Computed values

With r2SCAN + spin-orbit coupling, we obtain for PbVF7 (space group P-1) a spin splitting of the valence band of 0.00 meV, a VB spin-splitting coefficient α of 0.00 eV Å, a conduction-band spin splitting of 0.00 meV and a k-linear conduction-band spin-splitting coefficient of 0.00 eV Å.